Simulation summary

Q: What does r2SCAN+rVV10 give for rock-salt CeSb?
A: The Fermi-level density of states is 0.45 per eV per atom.

Task: estimate the DFT-r2SCAN result for HfV₂ (P6₃/mmc).
Answer: Fermi-level density of states 1.43 per eV per atom

Q: What does DFT-r2SCAN give for LaMg2CuAu4 (R-3m)?
A: The Fermi-level density of states is 0.42 per eV per atom.

Task: estimate the DFT-r2SCAN result for Ca₈Pd₂Sn (C2/m).
Answer: Fermi-level density of states 0.49 per eV per atom

Q: What does DFT-r2SCAN give for Ag₃Zr₃S₈ (R3̄m)?
A: The Fermi-level density of states is 0.37 per eV per atom.

Task: estimate the DFT-r2SCAN result for Y3Sc7Ir4 (C2/m).
Answer: Fermi-level density of states 1.14 per eV per atom

Task: estimate the DFT-r2SCAN result for BaNb2As2 (I4/mmm).
Answer: Fermi-level density of states 0.44 per eV per atom

Q: What does DFT-r2SCAN give for Ca₄Rh₃H₁₂ (Im3̄m)?
A: The Fermi-level density of states is 0.13 per eV per atom.

Task: estimate the r2SCAN+rVV10 result for CsPa₂S₅ (Immm).
Answer: Fermi-level density of states 0.28 per eV per atom

Q: What does DFT-r2SCAN give for TiFe₂Ni (P4/mmm)?
A: The Fermi-level density of states is 0.81 per eV per atom.

Q: What does DFT-r2SCAN give for YMo2SiC (Cmcm)?
A: The Fermi-level density of states is 0.44 per eV per atom.

Q: What does DFT-r2SCAN give for Ti₂Co₃Ga (P3̄m1)?
A: The Fermi-level density of states is 0.32 per eV per atom.